Formula; Case; Theory; Remark; Result
amorphous In-Ga mixed oxide with a molar In-to-Ga ratio of 3:1; "O atom (bonded to 4 In; 2.85 Å from the defect) at an O vacancy holding one H (charge -1; as H on metal; the missing O was bonded to 3 In and 1 Ga; nearest metals In at 2.0 Å, Ga at 2.1 Å, In at 2.5 Å, In at 3.3 Å and In at 3.6 Å)"; DFT-r2SCAN; "such values missed their lab check; a learned potential made the glass; it may ionize in a larger cell; metals trap two of the electrons, and in HSE06 such forms are almost never as stable as charge +1; includes a lasting rearrangement of the glass"; "quadrupole coupling C_Q of ¹⁷O -2.09 MHz; field-gradient asymmetry η 0.34"
low-density amorphous InGaZnO₄ (5.24 g/cm³); "O atom (bonded to 1 In, 1 Ga and 1 Zn; 3.01 Å from the defect) at an O vacancy holding two H (charge 0; as two H on metals; the missing O was bonded to 2 Ga and 2 Zn; nearest metals Ga at 1.8 Å, Zn at 2.1 Å, Ga at 2.7 Å, Zn at 2.7 Å and Zn at 3.6 Å)"; HSE06 on r2SCAN geometries; "such values missed their lab check; a learned potential made the glass; includes a lasting rearrangement of the glass; the sign means little, as η is near 1"; quadrupole coupling C_Q of ¹⁷O 4.29 MHz
a-In–Ga–Zn–O with cation ratio In:Ga:Zn = 1:1:2; "O atom (bonded to 1 In, 1 Ga and 1 Zn; 3.32 Å from the defect) at interstitial H (charge +1; as a hydroxyl; nearest metals Zn at 2.5 Å, Zn at 2.6 Å, In at 2.8 Å, Zn at 2.8 Å and Zn at 2.9 Å)"; LAK on r2SCAN geometries; "such values missed their lab check; a learned potential made the glass"; quadrupole coupling C_Q of ¹⁷O 4.01 MHz
a-In–Ga–Zn–O with cation ratio In:Ga:Zn = 2:1:1; O atom (bonded to 2 In and 2 Zn at 1.89 to 2.19 Å), defect-free, melt-quenched sample 4; r2SCAN with semicore states; "such values missed their lab check; a learned potential made the glass"; quadrupole coupling C_Q of ¹⁷O 1.58 MHz
a-In–Ga–Zn–O with cation ratio In:Ga:Zn = 3:1:2; "O atom (bonded to 1 In and 2 Ga; 2.23 Å from the defect) at an O vacancy holding two H (charge +2; as one H on metal and a hydroxyl; the missing O was bonded to 4 In; nearest metals In at 2.0 Å, In at 2.2 Å, In at 2.3 Å, In at 2.5 Å and Ga at 3.5 Å)"; DFT-r2SCAN; "such values missed their lab check; a learned potential made the glass; includes a lasting rearrangement of the glass"; "quadrupole coupling C_Q of ¹⁷O 3.76 MHz; field-gradient asymmetry η 0.26"
a-In–Ga–Zn–O with cation ratio In:Ga:Zn = 1:3:2; O atom (bonded to 2 In, 1 Ga and 1 Zn at 1.99 to 2.18 Å), defect-free, melt-quenched sample 3; r2SCAN with semicore states; "such values missed their lab check; a learned potential made the glass"; quadrupole coupling C_Q of ¹⁷O -2.51 MHz
a-In–Ga–Zn–O with cation ratio In:Ga:Zn = 5:1:6; "O atom (bonded to 2 In and 2 Zn; 2.62 Å from the defect) at an O vacancy holding two H (charge +2; as one H on metal and a hydroxyl; the missing O was bonded to 2 In and 1 Ga; nearest metals Ga at 1.7 Å, In at 2.1 Å, Zn at 3.2 Å, In at 3.3 Å and Zn at 3.4 Å)"; HSE06 on r2SCAN geometries; "such values missed their lab check; a learned potential made the glass; the sign means little, as η is near 1"; quadrupole coupling C_Q of ¹⁷O -2.29 MHz
amorphous In-Zn oxide (In:Zn = 5:1); "O atom (bonded to 2 In and 1 Zn; 2.61 Å from the defect) at interstitial H (charge -1; as H on metal; nearest metals In at 1.9 Å, In at 1.9 Å, Zn at 2.8 Å, Zn at 2.9 Å and In at 3.1 Å)"; HSE06 on r2SCAN geometries; "such values missed their lab check; a learned potential made the glass; usually not the lowest form at this charge; includes a lasting rearrangement of the glass"; quadrupole coupling C_Q of ¹⁷O 5.67 MHz
amorphous In-Ga-Zn oxide (In:Ga:Zn = 2:3:1); "O atom (bonded to 2 In, 1 Ga and 1 Zn; 3.70 Å from the defect) at an O vacancy (charge 0; the missing O was bonded to 1 In, 1 Ga and 1 Zn; nearest metals Ga at 1.4 Å, Zn at 2.0 Å, In at 2.0 Å, In at 3.3 Å and Zn at 3.4 Å)"; HSE06 on r2SCAN geometries; "such values missed their lab check; a learned potential made the glass"; quadrupole coupling C_Q of ¹⁷O -3.58 MHz
amorphous In-Ga-Zn oxide (In:Ga:Zn = 1:1:4); "O atom (bonded to 2 In, 1 Ga and 1 Zn; 3.54 Å from the defect) at an O vacancy holding one H (charge -1; as H on metal; the missing O was bonded to 1 In and 3 Zn; nearest metals Ga at 1.5 Å, In at 1.8 Å, Zn at 2.5 Å, Zn at 2.6 Å and Zn at 3.3 Å)"; DFT-r2SCAN; "such values missed their lab check; a learned potential made the glass; metals trap two of the electrons, and in HSE06 such forms are almost never as stable as charge +1"; "quadrupole coupling C_Q of ¹⁷O 2.70 MHz; field-gradient asymmetry η 0.71"
a-In–Ga–Zn–O with cation ratio In:Ga:Zn = 5:1:3; "O atom (bonded to 1 In, 1 Ga and 2 Zn; 3.58 Å from the defect) at interstitial H (charge -1; as a hydroxyl; nearest metals In at 2.4 Å, In at 2.6 Å, In at 2.6 Å, Ga at 2.7 Å and In at 3.0 Å)"; LAK on r2SCAN geometries; "such values missed their lab check; a learned potential made the glass; the structure isn't a minimum in HSE06; it may ionize in a larger cell; metals trap two of the electrons, and in HSE06 such forms are almost never as stable as charge +1"; quadrupole coupling C_Q of ¹⁷O -2.08 MHz
a-In–Ga–Zn–O with cation ratio In:Ga:Zn = 1:3:6; "O atom (bonded to 1 Ga and 2 Zn; to 1 Ga and 3 Zn without the defect; 3.47 Å from the defect) at interstitial H (charge -1; as H on metal; nearest metals Zn at 1.6 Å, Zn at 1.7 Å, Zn at 2.7 Å, Zn at 3.0 Å and Zn at 3.0 Å)"; HSE06 on r2SCAN geometries; "such values missed their lab check; a learned potential made the glass; usually not the lowest form at this charge; the sign means little, as η is near 1"; quadrupole coupling C_Q of ¹⁷O 4.09 MHz